Computed values

* rhombohedral PtTe in R-3m: vdW-DF3-opt2 formation energy -0.32 eV atom⁻¹
* cadmium silicon diphosphide chalcopyrite: AM05 formation energy -0.22 eV atom⁻¹; vs experimental value: formation enthalpy = -108.8 kJ/mol
* lorandite (TlAsS2): DFT (PBE) formation energy -0.27 eV atom⁻¹
* Nd3Ni13B2 in P6/mmm: r²SCAN0 formation energy -0.30 eV atom⁻¹
* AlTa4C3 MAX phase: RPBE formation energy -0.56 eV atom⁻¹
* B1 ytterbium monoarsenide: rev-vdW-DF2 formation energy -1.19 eV atom⁻¹; vs experimental value: formation enthalpy = -61.8 kcal/mol (NaCl structure)